Crystal; Symmetry; Method; D_calc [g/cm^3]; ΔE vs. competing phases [meV/atom]; Cohesive energy per atom [eV/atom]
CsRuBr₆; R-3m; r2SCAN+rVV10; 4.28; 63; 2.77
Cs₂GdAlTe₄; I-42m; r2SCAN+rVV10; 5.10; 109; 3.67